First-principles data

## θ-TaN(0001), with a full layer of NH in the places of the next N, reaction N-H* + MoO2Cl2 → N-MoO2Cl* + HCl, 0.89 nm² cell
optB88-vdW//r2SCAN+rVV10 results
remark: r2SCAN+rVV10 missed its lab check on barriers; its electronic state is in doubt
apparent barrier (transition state vs. separated reactants): 0.16 eV

## bare (0001) face of ruthenium, reaction C2H5S2* → C2H4 + HS* + S* at a full inhibitor layer of 1,2-ethanedithiol (bound by ethanedithiol → C2H5S2* + ½ H2; 3.2 per nm²), 1.57 nm² cell
transition-state theory on rev-vdW-DF2//r2SCAN+rVV10 results
remark: r2SCAN+rVV10 missed its lab check on layers' densities and losses; other bonds change too; the products may lie far above their lowest places; with estimated vibrations
log10(k_rev/s⁻¹) at 250 °C: -2.0

## amorphous SiO2 surface bearing 4.1 OH groups per nm², reaction [C2H3O2]* + Ru(cymene)(chd) → [C2H3O2]Ru(cymene)* + chd (Ru(cymene)(chd) = (1,3-cyclohexadiene)(p-cymene)ruthenium) at a full inhibitor layer of acetic acid (bound by AcOH + OH* → C2H3O2* + H2O; 3.4 per nm²), 1.45 nm² cell, gas at 10 Pa
transition-state theory on rev-vdW-DF2//r2SCAN+rVV10 results
remark: not checked against measurements; from a constrained structure, not a true saddle; one patch of a glass that a learned potential made; the products lie above the transition state; the slab has a lower form; with estimated vibrations
log10 of net reaction events per site per second at 150 °C, disregarding competing reactions: -29.9
log10 of net reaction events per site per second at 250 °C, disregarding competing reactions: -24.4
log10 of net reaction events per site per second at 350 °C, disregarding competing reactions: -20.8

## wurtzite CoO(0001) with 5.7 bridging OH per nm² (a model of cobalt's native oxide), reaction O-H* + Ru(tmm)(CO)3 → O-Ru(CO)3(tmm·H)* (Ru(tmm)(CO)3 = tricarbonyl(trimethylenemethane)ruthenium) at a full inhibitor layer of ethanol (bound by EtOH + OH* → C2H5O* + H2O; 5.7 per nm²), less one molecule per cell,, 1.40 nm² cell
optB88-vdW//r2SCAN+rVV10 results
remark: not checked against measurements; a higher saddle may lie on the way; from a constrained structure, not a true saddle; the constraint may raise the top; this method nearly closes the oxide's gap
apparent barrier (transition state vs. separated reactants): 2.16 eV
barrier height measured from the adsorbed state: 2.65 eV
ΔE_TS, inhibited minus uninhibited surface, each at its best site: 2.00 eV